With r2SCAN, we obtain for Sc2Pd4GaAl in P4/mmm a unscreened plasma energy of free electrons of 5.79 eV, a lowest plasmon of 12.89 eV, a plasmonic quality −ε1/ε2 at 633 nm of 0.84, a sunlight absorbed by an opaque piece of 39 %, a daylight through a 10 nm film of 55 % and a width of hyperbolic range of 0.00 eV.
With r2SCAN, we obtain for TaZn in #123 an absorption of a small sphere in water (400 to 700 nm) of 12 μm²/μm³ and an absorption of a small sphere in water (700 to 1350 nm) of 5.1 μm²/μm³.
Calculations on NbCrSi in #62 with r2SCAN yield a net moment of 0.00 μB per atom.
With r2SCAN, we obtain for Ba2ZnSi2O7 in #15 an elastic constant (C44) of 29.2 GPa, an elastic constant (C55) of 39.7 GPa, an elastic constant (C66) of 30.4 GPa, an elastic constant (C15) of -15.6 GPa, an elastic constant (C25) of 4.9 GPa and an elastic constant (C35) of -16.6 GPa.
With r2SCAN, we obtain for KO3 in I4/mcm an energy of formation of -0.67 eV per atom. As measured, it has a formation enthalpy of -62.2 kcal/mol (298 K).
Calculations on Ni21Zn2B20 in #139 with r2SCAN yield an electrons per atom (filled shells, Ni 3d) of 8.8, a band centre from the Fermi level (filled shells, Ni 3d) of -2.46 eV, an electrons per atom (filled shells, Zn 3d) of 10, a band centre from the Fermi level (filled shells, Zn 3d) of -7.59 eV, an electrons per atom (filled shells, B 2p) of 2.8 and a band centre from the Fermi level (filled shells, B 2p) of -6.05 eV.
With r²SCAN shifted to the HSE06 gap, we obtain for RbAlW2O8 in #164 an onset of direct absorption at 1 per μm of 6.37 eV, a calculated onset above band gap of 0.06 eV, an onset of direct absorption at 10 per μm of 6.52 eV, a direct absorption at 589 nm of 0.00 per μm and an efficiency of an ideal solar cell 0.5 μm thick by direct absorption of 0.0 %.
Calculations on SrFe2F6 in #12 with r²SCAN+U shifted to the HSE06 gap yield a refractive index at long wavelengths of 1.46, an electronic permittivity of 2.14, a refractive index at 589 nm of 1.47, a birefringence at long wavelengths of 0.014, a birefringence at 589 nm of 0.014 and a Abbe number of 68.